Crystal; Symmetry; Case; Theory; Remark; Result
reaction Ni(iPr-amd)2(g) + 6 SiH2I2(g) → NiSi2(s) + 2 CH3CH(CH3)NC(CH3)NC(CH3)CH3(g) + 4 SiHI3(g) + 5 H2(g); -; iPr-amd: N,N'-diisopropylacetamidinate; ωB97M(2) with measured sublimation enthalpies and rev-vdW-DF2's formation energy of the solid; the same calculation in ωB97M-V missed its lab check; enthalpy of reaction at 298 K -0.53 eV
hydroxylated (101) face of α-cristobalite SiO2 with 4.9 OH nm⁻² present as single silanols; -; "band of the bend of OH bonded to Si (mixed with the Si-O stretch of OH bonded to Si; motion of the slab's own bonds; the lower in wavenumber of 2 such; one mode per cell) at the reacting site after the step O-H* + Hf(MeCp)2Me(OMe) → O-Hf(MeCp)Me(OMe)* + MeCpH, A_cell = 1.6 nm²"; r2SCAN+rVV10; "such values missed their lab check in r2SCAN+rVV10; the product may have lower forms"; harmonic vibrational wavenumber ν̃ 977 1/cm
conversion of adsorbed 1,3-cyclohexadiene into cyclo[CH2CHCHCHCHCH]* and H* on Ru(0001) precovered with 2.9 CH2CHCH2/nm²; -; 1.02 nm² cell, chd: 1,3-cyclohexadiene; harmonic transition-state theory on r2SCAN+rVV10//rev-vdW-DF2; "the same calculation in rev-vdW-DF2 missed its lab check on clean surfaces' barriers; any barrier to entering the layer is left out; may be too fast, as any rise to the separated fragments isn't counted"; log10 of the reactive sticking coefficient at 300 °C, neglecting site blocking by the layer 0.0
crystalline CaF2; Fm-3m; etch reaction CaF2(s) + 2 CH3OH(g) → Ca(OCH3)2(g) + 2 HF(g); ωB97M-V//r2SCAN+rVV10; only r2SCAN+rVV10 has a lab check's verdict; overall reaction energy, normalised to the number of atoms removed 5.91 eV
diamond cubic Si; Fd-3m; Pt on Si's site next to interstitial Li, charge 0, spin 1/2, about C1 symmetry, nucleus: Si with 4 Si at 2.35 to 2.36 Å, 5.96 Å from the atom with the most spin, mean of 2 alike; r2SCAN on HSE06 geometries; the ground state is unsure; net spin within the atom's Voronoi cell 0.032 electrons
N on Si's site with added H near the interface of SiO2 on Si0.75Ge0.25(001) strained to Si; -; d_int = 3.8 Å (in Si0.75Ge0.25, from interface #1); r²SCAN; "one site in one model; the passivant doesn't stay bonded at the defect; this method missed its lab check"; "d(Si-H), q = 0 1.477 Å; harmonic wavenumber of the Si-H stretching vibration for charge state 0 2245 1/cm; anharmonic Si–H stretch-mode frequency at charge state 0 2168 1/cm; harmonic Si–²H stretching frequency, charge state 0 1615 1/cm; anharmonic Si-D LVM wavenumber, q = 0 1575 1/cm"
transition state of the gas-phase oxidative addition Mo(EtCp)2 + NH3 → MoH(EtCp)2(NH2); -; on the singlet potential energy surface; ωB97X-D3(BJ); -; "breaking N–H bond length 1.44 Å; Mayer bond order for the N-H bond being cleaved 0.39; incipient Mo–N bond distance 2.24 Å; Mayer bond order of the incipient Mo···N bond 0.45; incipient Mo–H bond distance 1.73 Å; Mayer bond order of the incipient Mo···H bond 0.50"
Si vacancy near the SiO2/Si(111) interface; -; site bonded to 1 O + 3 Si, 0.7 Å into Si from interface 2; HSE; "one site in one model; a nearby site is lower; a lower state of another sort isn't counted; the defect moves or rebonds away from this site; not converged with the cell's size; this method missed its lab check"; effective U for charge state +1 0.68 eV
amorphous In-Ga-Zn-O (In:Ga:Zn = 1:2:1); -; "O atom (neighbours Ga at 1.86 Å (which has 4 O), Zn at 2.08 Å (4 O), In at 2.15 Å (6 O), In at 2.42 Å (6 O); 2.62 Å from the defect) at an O vacancy holding one H (charge +1; as H on metal; the missing O was bonded to 1 In and 2 Ga; nearest metals Ga at 1.8 Å, In at 2.3 Å, Zn at 2.8 Å, Zn at 2.8 Å and Zn at 3.1 Å)"; LAK on r2SCAN geometries; "such values missed their lab check; a learned potential made the glass; the sign means little, as η is near 1"; "C_Q (e²qQ/h) of ¹⁷O -2.87 MHz; quadrupole asymmetry parameter η 0.91"
rutile TiO2 supercell (16 formula units) with 1 Y and 1 V substituting for Ti atoms; -; most stable of the configurations tested, unstressed P1 structure, axes as in ideal rutile with a ≤ b; r2SCAN+rVV10; "not checked against measurements; the rutile cell can't hold a distortion that may lower it"; "length of lattice vector a 4.614 Å; unit-cell dimension b 4.615 Å; length of lattice vector c 2.983 Å; V_cell/Z 31.76 Å^3; largest absolute difference between a cell angle and 90° 0.8 deg"
aqueous species WO2(C6H5O3)(OH)2⁻; -; "distorted octahedral, singlet, ligand bound by 1 carbonyl O and 1 phenolic O; ligand, in any protonation state: maltolate"; B3LYP-D4/C-PCM with no outer waters; -; "W–O_phenolic distance 2.127 Å; bond length from W to the ligand's carbonyl O 2.330 Å; W–oxo bond length 1.752 Å; W–O(hydroxide) bond distance 1.976 Å"
ordered In0.25Al0.75P; P-43m; Sn_In, ordered alloy; HSE; -; "Sn–P nearest-neighbour bond length for charge +1 2.51 Å; Δr(Sn) from the lattice site, q = +1 0.01 Å"
substitutional lithium on an tantalum site in a-Ru37Ta37N26; -; mean of the per-site values; r²SCAN; "not checked against measurements; a learned potential made the glass; only 2 sites gave a value"; substitution energy relative to bulk Li and bulk Ta 1.15 eV
AlNTi2; P6_3/mmc; one Cl atom captured by the N monovacancy, Cl coordination: 6 Ti, incl. E_f(V_N) vs. elemental N, Cl source: Cl2 gas; RPBE on rescaled r2SCAN geometries; not checked against measurements; "solution energy E_sol excluding zero-point energy 4.31 eV; solution energy E_sol with r²SCAN ZPE 4.37 eV"
Zn4SeS3; P-43m; interstitial N, an ordered alloy, with the pure elements as reservoirs; HSE; "a lower state may be missing; not checked against measurements"; "formation energy with the Fermi level at midgap 3.66 eV; equilibrium charge state for a mid-gap Fermi level 0.00 e; defect formation energy at the valence band maximum (q = +1) 2.71 eV; defect formation energy at the valence band maximum (q = 0) 3.66 eV; defect formation energy at the valence band maximum (q = -1) 5.74 eV"
orthorhombic (oIII, Pca2_1) HfO2 with 3.12% of its oxygen sites left vacant without charge compensation; -; (111) thin film, ε_biaxial = 0%, Hf32O62 supercell, coherent switching by interchange of the polar and spacer layers; HSE06 on r2SCAN+rVV10 geometries; another path to the same state is lower; calculated bandgap energy (at the transition state) 2.36 eV